Computed values

compound  space group  method  result
LaPt2Sn  P63/mmc  r²SCAN  per-atom electron population of the occupied La(5d) states 2.1; barycentre of the filled part of the La 5d band referenced to the Fermi energy -2.92 eV; per-atom electron population of the occupied La(4f) states 0.2; barycentre of the filled part of the La 4f band referenced to the Fermi energy -2.29 eV; per-atom electron population of the occupied Pt(5d) states 9.0; barycentre of the filled part of the Pt 5d band referenced to the Fermi energy -3.30 eV
FrCuPuS$_{3}$  Cmcm, No. 63  r2SCAN+rVV10  shortest Cu–S distance 2.29 Å; shortest Pu–S distance 2.69 Å; shortest Fr–S distance 3.55 Å
WNiP  P-62m  r²SCAN  bulk elastic modulus 272 GPa
C$_{24}$H$_{28}$B$_{2}$N$_{4}$Ni  P$\bar{1}$, No. 2  r2SCAN+rVV10  atomic volume 9 A^3/atom
Cs3LaAc2O6  C2/m  HSE06  calculated E$_{g}$ (direct) 3.81 eV; calculated band-gap energy (incl. SOC) 3.61 eV; calculated direct band gap with SOC 3.61 eV
Fe$_{2}$Ni$_{8}$Ge  C2/m, No. 12  r²SCAN  shortest Fe–Ni distance 2.43 Å; nearest-neighbour spacing d(Ni–Ni) 2.45 Å; shortest Ni–Ge distance 2.47 Å
Ca3Au9Sn2  Immm  r²SCAN  nearest-neighbour spacing d(Au–Au) 2.67 Å; shortest Au–Sn distance 2.80 Å; shortest Ca–Au distance 3.15 Å
Hf8C4N  R-3m  r²SCAN  Hf 5d PDOS at E$_{F}$ (states/eV/Hf atom) 0.57; C 2p PDOS at E$_{F}$ (states/eV/C atom) 0.064; N 2p PDOS at E$_{F}$ (states/eV/N atom) 0.11
IrGa$_{3}$  P4$_{2}$/mnm, No. 136  r2SCAN shifted to the HSE06 gap  calculated onset–gap separation (E$_{onset}$ − E$_{gap}$) 0.32 eV; optical absorption edge at 10 μm⁻¹ (direct transitions only) 0.86 eV; direct-transition absorption coefficient α(589 nm) 21 per μm; maximum theoretical PV efficiency for a 0.5-micrometer-thick absorber (direct absorption only) 0.8 %
C28H30MnN4O8  P-1  r2SCAN+rVV10  per-atom electron population of the occupied N(2p) states 3.7; DOS-weighted average of E − E$_{VBM}$ over occupied N 2p states -6.37 eV; per-atom electron population of the occupied H(1s) states 0.6; DOS-weighted average of E − E$_{VBM}$ over occupied H 1s states -7.49 eV; per-atom electron population of the occupied Mn(3d) states 5.2; DOS-weighted average of E − E$_{VBM}$ over occupied Mn 3d states -1.82 eV
Ti4CoC2  Cmcm  r²SCAN  elastic tensor component C$_{11}$ 368 GPa; elastic tensor component C$_{12}$ 124 GPa; elastic tensor component C$_{13}$ 98.9 GPa; elastic tensor component C$_{22}$ 336 GPa; elastic tensor component C$_{23}$ 122 GPa; elastic tensor component C$_{33}$ 338 GPa
Ba$_{2}$PtBi$_{3}$  Fmmm, No. 69  r2SCAN+rVV10  absorptive part of the interband relative permittivity at 0.5 eV 24; absorptive part of the interband relative permittivity at 0.75 eV 17; absorptive part of the interband relative permittivity at 1 eV 13; absorptive part of the interband relative permittivity at 1.25 eV 15; absorptive part of the interband relative permittivity at 1.5 eV 15; absorptive part of the interband relative permittivity at 2 eV 17